| crystal | symmetry | case | theory | result |
|---|---|---|---|---|
| RuAl5 | P-62m | - | PBEsol | DOS within ~0.2 eV of E_F 0.396 states/eV per atom; isotropic shear modulus μ (Hill approximation) 66.36 GPa; Hill Young's modulus E_H 169.9 GPa; single-crystal elastic constant C11 226.4 GPa; single-crystal elastic constant C12 90.79 GPa; single-crystal elastic constant C13 68.96 GPa |
| CoPt2 | No. 71 | with the lattice vectors of RhPt2 | r2SCAN | DOS within ~0.2 eV of E_F 0.705 states/eV per atom; ⟨v_F⟩ 4.556 10⁵ m/s; DOS spin polarization near E_F -31.93 %; highest spin magnetic moment among all atomic sites 2.262 μ_B |
| Al2B2N2SbAs | No. 8 | - | r2SCAN+SOC | DOS within ~0.2 eV of E_F 0.028 states/eV per atom |
| TaTiCN | No. 31 | - | r2SCAN | DOS within ~0.2 eV of E_F 0.258 states/eV per atom |
| ZrTaSeTe3 | No. 156 | - | r2SCAN+D3(BJ) | DOS within ~0.2 eV of E_F 0.478 states/eV per atom |
| RhSn2 | No. 140 | (001) in-plane biaxial strain of -1% | r2SCAN | DOS within ~0.2 eV of E_F 0.382 states/eV per atom; strain-induced change in total energy 2.930 meV/atom; avg. in-plane stress (+ = tension) -2.385 GPa |
| Ge2Sn4SiC | Amm2 | -0.8% uniaxial strain along [100] | PBEsol | DOS within ~0.2 eV of E_F 0.202 states/eV per atom; strain-induced change in total energy 0.276 meV/atom; uniaxial stress (tension positive) -0.506 GPa |
| Nb3W2Mo2 | No. 166 | - | WC | DOS within ~0.2 eV of E_F 0.537 states/eV per atom |
| Y2Pt3RhAl2 | No. 156 | - | TM | DOS within ~0.2 eV of E_F 0.496 states/eV per atom |
| B19 TiPd | - | shear strain of +1.12% between the [001] and [100] directions | LDA | DOS within ~0.2 eV of E_F 1.195 states/eV per atom; ⟨v_F⟩ 2.910 10⁵ m/s |
| Y2AsTe | No. 160 | - | r2SCAN | DOS within ~0.2 eV of E_F 0.502 states/eV per atom; ⟨v_F⟩ 3.901 10⁵ m/s; direction-averaged ω_p 2.945 eV; intraband plasma energy for polarisation parallel to the basal plane 3.491 eV; intraband plasma energy for polarisation parallel to the c axis 1.279 eV; ρ × λ (directional average) 24.49 10⁻¹⁶ Ω m² |
| NbTe2 (niobium ditelluride) | No. 160 | - | LDA | DOS within ~0.2 eV of E_F 0.901 states/eV per atom; ⟨v_F⟩ 2.531 10⁵ m/s |
| Ga3AlN2As2 | No. 25 | - | TASK | DOS within ~0.2 eV of E_F 0.055 states/eV per atom |
| WMoPt4 | P4/mmm | +1.6% uniaxial strain along [001] | OFR2 | DOS within ~0.2 eV of E_F 0.669 states/eV per atom; uniaxial stress (tension positive) 4.772 GPa |
| Ba2SrNa | No. 216 | - | AM05+SOC | DOS within ~0.2 eV of E_F 1.507 states/eV per atom |
| ZnCu2 | No. 227 | - | HSE12s | DOS within ~0.2 eV of E_F 0.306 states/eV per atom |
| Sr2CuGa3 | No. 187 | - | r2SCAN | DOS within ~0.2 eV of E_F 0.669 states/eV per atom; direction-averaged ω_p 4.531 eV; intraband plasma energy for polarisation parallel to the basal plane 5.393 eV; intraband plasma energy for polarisation parallel to the c axis 1.851 eV; ρ × λ (directional average) 14.16 10⁻¹⁶ Ω m²; bulk resistivity × MFP, basal plane 10.61 10⁻¹⁶ Ω m² |
| V2CuC | No. 166 | with the lattice vectors of V2RhC | HISS | DOS within ~0.2 eV of E_F 0.547 states/eV per atom; ⟨v_F⟩ 3.975 10⁵ m/s |
| Ta7Pt | No. 139 | -1% uniaxial strain parallel to [100] | HSE06 | DOS within ~0.2 eV of E_F 0.585 states/eV per atom; strain-induced change in total energy 1.051 meV/atom; uniaxial stress (tension positive) -2.046 GPa |
| HfMoCo4 | F-43m | - | HSE06 | DOS within ~0.2 eV of E_F 1.101 states/eV per atom |
| PtCd5 | No. 65 | with the lattice vectors of PtAu5 | PBEsol | DOS within ~0.2 eV of E_F 0.234 states/eV per atom |
| Ta2GeSi3 | Cm | - | PBEsol | DOS within ~0.2 eV of E_F 0.274 states/eV per atom; isotropic shear modulus μ (Hill approximation) 146.8 GPa; Hill Young's modulus E_H 348.2 GPa; direction-averaged ω_p 5.573 eV; ρ × λ (directional average) 13.17 10⁻¹⁶ Ω m²; Voigt-Reuss-Hill Poisson ratio ν_VRH 0.186 |
| FeRh2In | No. 225 | - | HSE06 | DOS within ~0.2 eV of E_F 0.180 states/eV per atom; DOS spin polarization near E_F 97.83 %; highest spin magnetic moment among all atomic sites 3.727 μ_B |
| InGa2AlP4 | No. 12 | - | r2SCAN+SOC | DOS within ~0.2 eV of E_F 0.298 states/eV per atom |